Simulation summary

## L21 ScNi2Al, Cu_Ni, site fraction 1/16
r²SCAN results
lattice constant a: 6.017 Å
average of the 8 shortest interatomic distances from the doping site: 2.626 Å
per-atom volume change ΔV/V_0: 0.480 %

## AgCl, (001) film, about 8 Å thick, with Na for the outermost Ag
BLYP results
IP: 5.02 eV

## orthorhombic Al1 La1 O3 (space group Imma)
mBJ results
remark: doubtful
harmonic mean of the directional hole effective masses: 1.732 m_e

## monoclinic Se4 Te1 V1 (space group C2/m), sheet, 2-layer stack
HSEsol results
maximum local spin moment: 1.737 Bohr magnetons

## ScMnGe (space group Pnma)
MACE-MPA-0 (machine-learned potential) results
remark: not the ground state
average volume per atom: 16.7 Å³/atom

## rhombohedral Ac1 Se2 Tl1(11-20) slab (space group R-3m), t_film = 13.5 Å
BEEF-vdW results
theoretical band-gap energy: 1.66 eV

## RbNa2AcI6 (space group R3)
HSEsol results
theoretical max. energy gap near E_F: 4.733 eV
theoretical energy separation between the highest filled and lowest empty states: 4.733 eV

## monoclinic Pt3 Se7 Te1 Ti1 (space group Cm), sheet, 2-layer stack
HSE06+D3(BJ) results
theoretical band-gap energy: 0.63 eV

## triclinic Ba2 Mg3 Si4 (space group P-1), Al_Si (site 2 of 4), site fraction 1/16
GGA-PBEsol results
electronic DOS in a window of about ±0.4 eV centered on the Fermi energy: 0.290 states/eV per atom

## rhombohedral Bi1 Cl6 Li2 Rb1 (space group R-3)
vdW-DF-cx results
average volume per atom: 29.4 Å³/atom

## tetragonal Co1 Cu2 Ni3(110) slab (space group P4mm), t_film = 7.0 Å
GAM results
remark: doubtful
DOS spin polarization near E_F: -74.64 %

## cubic Fe1 Ir3 (space group Pm-3m), Cd_Fe, site fraction 1/8
GGA-PBEsol results
remark: doubtful
electronic DOS in a window of about ±0.4 eV centered on the Fermi energy: 1.126 states/eV per atom
DOS spin polarization near E_F: 10.91 %
net magnetic moment of the simulation cell (spin only): 7.552 Bohr magnetons
maximum local spin moment: 2.472 Bohr magnetons

## hexagonal Ge1 La2 Ni2 Si1(11-20) slab (space group P-6m2), t_film = 6.1 Å
HISS results
remark: doubtful: it includes the strain energy of another functional's geometry
surface energy per unit area: 1.38 J/m²

## hexagonal In1 Pt5 (space group P-62m), Ag_Pt (next to 2 In and 10 Pt), site fraction 1/30
GGA-PBEsol results
electronic DOS in a window of about ±0.4 eV centered on the Fermi energy: 0.950 states/eV per atom

## VMoN2 (space group P-6m2)
r²SCAN results
enthalpy of formation: -0.90 eV atom⁻¹

## cubic Ga1 Pd1 Y2 (space group Fm-3m), La_Y, site fraction 1/16
r2SCAN+SOC results
substitution energy E_sub: 0.38 eV

## monoclinic ordered Sn0.0625Ge0.125Si0.8125 (space group Cm)
GFN1-xTB (tight binding) results
theoretical energy separation between the highest filled and lowest empty states: 0.073 eV

## BaSrAgSb (space group F-43m)
vdW-DF2 results
average volume per atom: 36.7 Å³/atom

## monoclinic Br2 Po2 Th1(001) slab (space group C2/m), t_film = 13.5 Å
HSEsol results
remark: doubtful: this k-mesh is coarse for a metal
conduction band minimum below the vacuum level: 5.05 eV

## Ti2GaC MAX phase, Mg_Ti, site fraction 1/16
GGA-PBEsol results
substitution energy E_sub: 2.55 eV

## NiAs-type MoN (space group P63/mmc)
LDA results
electronic DOS in a window of about ±0.4 eV centered on the Fermi energy: 0.488 states/eV per atom

## monoclinic Br16 Cl2 Cs6 Ti3 Tl3 (space group Cm), short dopant–dopant distance
GGA-PBEsol results
net magnetic moment of the simulation cell (spin only): 3 Bohr magnetons
maximum local spin moment: 0.875 Bohr magnetons
E_int of the pair (< 0 for attraction): 0.021 eV

## tetragonal Al6 Co2 Ni3 Rh1 (space group P4/mmm)
r²SCAN results
lattice constant a: 2.900 Å
unit cell dimension c: 17.03 Å

## monoclinic Si8 Ta2 Ti1 V1 (space group C2), neutral H_i, 36-atom cell, μ_i = μ_i(pure element)
PET-OMAD-S (machine-learned potential) results
formation energy: 1.10 eV

## hexagonal Al5 Ga1(11-20) slab (space group P-6m2), t_film = 8.5 Å
HISS+SOC results
workfunction: 4.07 eV

## tetragonal Pd3 V2(110) slab (space group I4/mmm), t_film = 3.8 Å
GGA-PBEsol results
workfunction: 4.61 eV

## GaAl2B2As5 (space group R3m), (11-20) surface, 7.5 Å film
GGA-PBEsol results
surface energy per unit area: 0.59 J/m²

## cubic Ir1 Mg1 Sc1 Zr1(110) slab (space group F-43m), t_film = 4.7 Å
r²SCAN results
average nearest-neighbor distance: 2.684 Å
geometric slab thickness excluding atomic radii: 2.972 Å
shortest nearest-neighbor distance: 2.565 Å

## tetragonal ordered Hf0.2Zr0.8Zn (space group P4/mmm), Mo_Hf, site fraction 1/4
r²SCAN results
substitution energy E_sub: 1.66 eV

## Au2InSn, (100) film, about 8 Å thick ({11-20} on the underlying hexagonal axes), with Ag for the outermost In
r²SCAN results
electronic DOS in a window of about ±0.2 eV centered on the Fermi energy: 0.350 states/eV per atom

## orthorhombic Nb1 Ti5 (space group Amm2)
GGA-PBEsol results
θ_D from elastic constants: 335.1 K

## tetragonal Al3 Cu1 Ni4 (space group P4/mmm)
GGA-PBEsol results
softest optical mode frequency at q = 0 (negative if unstable): 116.4 cm⁻¹